Relaxed structures from a DFT study of these cases, among others:
- the reaction OH(surface) + HBr(g) → Br(surface) + H2O(g) on GaN(0001), with OH on three in four of the top Ga atoms and H2O on the rest, after replacing 1.0 OH per nm² by Br
- the reaction OH(surface) + 1/2 Br2(g) → Br(surface) + 1/2 O2(g) + 1/2 H2(g) on GaN(0001), with OH on three in four of the top Ga atoms and H2O on the rest, after replacing 1.0 OH per nm² by Br
- the reaction OH(surface) + HBr(g) → Br(surface) + H2O(g) on GaN(0001), with OH on three in four of the top Ga atoms and H2O on the rest, after replacing 2.9 OH per nm² by Br
- the reaction OH(surface) + 1/2 Br2(g) → Br(surface) + 1/2 O2(g) + 1/2 H2(g) on GaN(0001), with OH on three in four of the top Ga atoms and H2O on the rest, after replacing 2.9 OH per nm² by Br
- the reaction OH(surface) + HBr(g) → Br(surface) + H2O(g) on GaN(0001), with OH on three in four of the top Ga atoms and H2O on the rest, after replacing 5.7 OH per nm² by Br
- the reaction OH(surface) + 1/2 Br2(g) → Br(surface) + 1/2 O2(g) + 1/2 H2(g) on GaN(0001), with OH on three in four of the top Ga atoms and H2O on the rest, after replacing 5.7 OH per nm² by Br
- the removal of one surface atom as GaBr3(g) on GaN(0001), with OH on three in four of the top Ga atoms and H2O on the rest, after replacing 5.7 OH per nm² by Br
- the reaction OH(surface) + HBr(g) → Br(surface) + H2O(g) on GaN(0001), with OH on three in four of the top Ga atoms and H2O on the rest, after replacing 8.6 OH per nm² by Br

They can include metastable forms and reference structures, such as a clean host or a free molecule. Learned potentials proposed many of the starting structures, and made any amorphous part.

The surface at one coverage (Br9Ga48H15N48O3), relaxed in r2SCAN+rVV10 with the first 57 atoms held:
123
Lattice="11.0056 0 0 -5.5028 9.5311 0 0 0 31" pbc="T T F"
H 1.828 0.011 2
H -0.904 1.588 2.001
H 1.827 3.166 2.001
H 7.331 3.188 2
H 4.599 4.765 2.001
H 7.33 6.343 2
H 1.828 6.365 2.001
H -0.904 7.942 2.001
H 1.828 9.52 2.001
N 7.339 0.003 3.021
N 4.586 1.588 2.954
N 10.085 1.588 3.021
N 1.836 3.18 3.021
N 7.339 3.174 3.02
N -0.917 4.766 2.954
N 4.582 4.765 3.021
N -3.667 6.357 3.02
N 1.836 6.351 3.021
N -0.921 7.942 3.021
N 4.586 7.943 2.954
N -3.667 9.528 3.02
Ga 3.708 0.068 3.604
Ga 0.917 1.588 3.64
Ga 6.341 1.589 3.604
Ga 3.708 3.109 3.604
Ga -1.795 3.245 3.604
Ga 0.839 4.766 3.604
Ga 6.42 4.765 3.64
Ga -1.795 6.286 3.604
Ga 3.708 6.422 3.604
Ga 0.917 7.943 3.641
Ga 6.342 7.943 3.604
Ga 3.708 9.463 3.603
N 3.668 0 5.56
N 9.171 0 5.56
N 0.917 1.589 5.56
N 6.42 1.589 5.56
N -1.834 3.177 5.56
N 3.668 3.177 5.56
N 0.917 4.766 5.56
N 6.42 4.766 5.56
N -1.834 6.354 5.56
N 3.668 6.354 5.56
N -4.586 7.943 5.56
N 0.917 7.943 5.56
Ga 1.834 0 6.198
Ga 7.337 0 6.198
Ga -0.917 1.589 6.198
Ga 4.586 1.589 6.198
Ga 1.834 3.177 6.198
Ga 7.337 3.177 6.198
Ga -0.917 4.766 6.198
Ga 4.586 4.766 6.198
Ga -3.669 6.354 6.198
Ga 1.834 6.354 6.198
Ga -0.917 7.943 6.198
Ga 4.586 7.943 6.198
N 7.345 0.009 8.129
N -0.903 1.593 8.149
N 4.583 1.57 8.147
N 1.834 3.17 8.138
N 7.34 3.179 8.133
N 4.589 4.749 8.133
N 1.83 6.358 8.125
N 7.327 6.363 8.147
N -0.915 7.945 8.141
N 4.586 7.949 8.133
N -0.924 4.771 8.153
N -3.673 9.528 8.168
Ga 0.93 4.771 8.746
Ga 0.934 7.947 8.724
Ga 0.928 1.594 8.815
Ga 6.425 1.591 8.829
Ga 3.671 3.161 8.786
Ga 9.161 3.171 8.776
Ga 6.423 4.763 8.793
Ga -1.849 6.37 8.782
Ga 3.668 6.353 8.804
Ga 6.398 7.94 8.83
Ga -1.836 9.524 8.813
Ga 3.669 9.528 8.762
N 9.267 0.011 10.717
N 6.427 1.585 10.73
N 3.659 3.146 10.745
N 9.165 3.173 10.746
N 0.885 4.713 10.683
N 6.44 4.756 10.734
N 3.651 6.337 10.674
N -1.859 6.382 10.743
N 0.854 8.105 10.655
N 0.935 1.612 10.784
N 6.383 7.947 10.799
N -1.834 9.511 10.793
H 1.058 9.099 10.868
H 1.451 5.496 11.025
H 8.313 0.13 11.065
H 1.565 7.546 11.132
Ga 4.544 4.801 11.234
Ga 4.647 1.576 11.319
Ga -0.941 4.785 11.266
Ga -0.891 1.615 11.351
Ga 7.305 3.124 11.352
Ga 7.298 6.346 11.414
Ga 4.491 7.849 11.398
Ga -0.934 7.925 11.439
Ga -3.684 9.524 11.439
Ga 1.863 3.191 11.457
O -1.02 4.705 13.128
O 4.672 4.75 13.114
O 7.309 3.323 13.268
H 4.318 5.566 13.538
H -0.688 5.526 13.557
Br 1.814 0.065 13.737
Br 1.828 3.666 13.726
Br -0.235 7.661 13.667
Br 3.878 7.717 13.681
Br 4.821 1.514 13.786
Br 9.787 1.507 13.766
Br 7.347 6.31 13.8
Ga 5.733 3.699 14.191
Ga 8.863 3.698 14.201
Br -1.805 4.104 16.389
Br 5.466 4.136 16.385
